Calculated properties

At the PBEsol+D3(BJ) level, GaZnAu<sub>2</sub>Mg (space group P3m1, trigonal) shows an electronic DOS in a window of about ±0.2 eV centered on the Fermi energy of 0.245 states/eV per atom.

At the hybrid DFT (HSE06) level, CuNi3In4 (space group Im-3m) shows an average volume per atom of 15.5 Å³ per atom.

At the DFT (PBEsol) level, SrAgZnGa (space group R3m) shows a single-crystal elastic constant C13 of 20.41 GPa, a single-crystal elastic constant C33 of 69.95 GPa, a single-crystal elastic constant C44 of 13.48 GPa, a Voigt-Reuss-Hill Poisson ratio ν<sub>VRH</sub> of 0.297, a polycrystalline P-wave velocity of 3.585 km s⁻¹ and a v<sub>t</sub> (polycrystal) of 1.926 km s⁻¹.

According to hybrid DFT (HSE06), molybdenum(IV) selenide (MoSe<sub>2</sub>) (space group Pa-3, cubic) has a formation enthalpy of -0.35 eV/atom. Experimentally, MoSe2 (P63/mmc) has a formation enthalpy of -234.4 kJ/mol (298 K, fluorine combustion calorimetry).

According to HSE12, Mo<sub>2</sub>CSi (space group P6<sub>3</sub>/mmc, hexagonal) has a theoretical energy band gap of 0.00 eV.

According to DFT (r2SCAN), Ca2SnS3 (space group P-3m1) has an average volume per atom of 23.9 Å³ per atom.

At the DFT (PBEsol) level, Ag<sub>2</sub>BeGeTe<sub>3</sub>Se (space group P1, triclinic) shows a min. optical phonon freq. at Γ (imag. as negative) of 28.56 cm^-1.

According to DFT (PBEsol), HgPtW (space group P4/nmm, tetragonal) has a formation enthalpy of -0.08 eV/atom.